{"formula": "W2C", "sg": "P-31m", "xc": "r2SCAN meta-GGA", "second-order elastic constant C11 [GPa]": 557, "second-order elastic constant C12 [GPa]": 212, "second-order elastic constant C13 [GPa]": 279, "second-order elastic constant C33 [GPa]": 538, "second-order elastic constant C44 [GPa]": 207, "second-order elastic constant C15 [GPa]": -7.7}
{"formula": "Sr2NiRhO6", "sg": "P2_1/c", "xc": "r²SCAN+U", "second-order elastic constant C11 [GPa]": 222, "second-order elastic constant C12 [GPa]": 98.8, "second-order elastic constant C13 [GPa]": 128, "second-order elastic constant C22 [GPa]": 227, "second-order elastic constant C23 [GPa]": 99.6, "second-order elastic constant C33 [GPa]": 219}
{"formula": "Nb14PtSn", "sg": "Cmmm", "xc": "r2SCAN meta-GGA", "second-order elastic constant C11 [GPa]": 248, "second-order elastic constant C12 [GPa]": 150, "second-order elastic constant C13 [GPa]": 139, "second-order elastic constant C22 [GPa]": 246, "second-order elastic constant C23 [GPa]": 149, "second-order elastic constant C33 [GPa]": 264}
{"formula": "FeCoB2", "sg": "Pmn2_1", "xc": "r2SCAN meta-GGA", "second-order elastic constant C11 [GPa]": 478, "second-order elastic constant C12 [GPa]": 219, "second-order elastic constant C13 [GPa]": 146, "second-order elastic constant C22 [GPa]": 360, "second-order elastic constant C23 [GPa]": 178, "second-order elastic constant C33 [GPa]": 453}
{"formula": "Zr2Ta4Al3C3", "sg": "C2/c", "xc": "r2SCAN meta-GGA", "second-order elastic constant C46 [GPa]": 0.0}
{"formula": "Ba3Sr4Mg2", "sg": "C2/m", "xc": "r2SCAN meta-GGA", "second-order elastic constant C11 [GPa]": 18.7, "second-order elastic constant C12 [GPa]": 7.6, "second-order elastic constant C13 [GPa]": 11.5, "second-order elastic constant C22 [GPa]": 23.0, "second-order elastic constant C23 [GPa]": 4.4, "second-order elastic constant C33 [GPa]": 21.2}
{"formula": "Ti2Ta4Nb5", "sg": "P-1", "xc": "r2SCAN meta-GGA", "second-order elastic constant C44 [GPa]": 44.4, "second-order elastic constant C55 [GPa]": 43.4, "second-order elastic constant C66 [GPa]": 42.5, "second-order elastic constant C14 [GPa]": 8.7, "second-order elastic constant C15 [GPa]": 0.5, "second-order elastic constant C16 [GPa]": -1.4}
{"formula": "Ta2Ru3Rh3", "sg": "Pmmm", "xc": "r2SCAN meta-GGA", "second-order elastic constant C11 [GPa]": 409, "second-order elastic constant C12 [GPa]": 226, "second-order elastic constant C13 [GPa]": 239, "second-order elastic constant C22 [GPa]": 427, "second-order elastic constant C23 [GPa]": 228, "second-order elastic constant C33 [GPa]": 406}
{"formula": "Co5Ni", "sg": "C2/m", "xc": "r2SCAN meta-GGA", "second-order elastic constant C11 [GPa]": 343, "second-order elastic constant C12 [GPa]": 179, "second-order elastic constant C13 [GPa]": 102, "second-order elastic constant C22 [GPa]": 284, "second-order elastic constant C23 [GPa]": 177, "second-order elastic constant C33 [GPa]": 336}
{"formula": "LaNiRhB2C", "sg": "I-4m2", "xc": "r2SCAN meta-GGA", "second-order elastic constant C11 [GPa]": 278, "second-order elastic constant C12 [GPa]": 152, "second-order elastic constant C13 [GPa]": 133, "second-order elastic constant C33 [GPa]": 305, "second-order elastic constant C44 [GPa]": 59.3, "second-order elastic constant C66 [GPa]": 139}
{"formula": "NaGaH3BP2O10", "sg": "C2/c", "xc": "r2SCAN meta-GGA", "second-order elastic constant C44 [GPa]": 64.1, "second-order elastic constant C55 [GPa]": 44.6, "second-order elastic constant C66 [GPa]": 58.5, "second-order elastic constant C15 [GPa]": 10.5, "second-order elastic constant C25 [GPa]": -25.7, "second-order elastic constant C35 [GPa]": -20.5}
{"formula": "TaW", "sg": "Imma", "xc": "r2SCAN meta-GGA", "second-order elastic constant C11 [GPa]": 395, "second-order elastic constant C12 [GPa]": 202, "second-order elastic constant C13 [GPa]": 173, "second-order elastic constant C22 [GPa]": 381, "second-order elastic constant C23 [GPa]": 200, "second-order elastic constant C33 [GPa]": 370}